Computed values

When the (010) face of Ca3Cu2O5 [Immm, orthorhombic] (5.7 Å slab) is calculated with DFT-r2SCAN, the mean nearest-neighbour (NN) spacing is 2.037 angstrom, the height difference between the highest and lowest nuclei in the film is 4.103 angstrom and the minimum atomic pair distance r_min is 1.866 angstrom.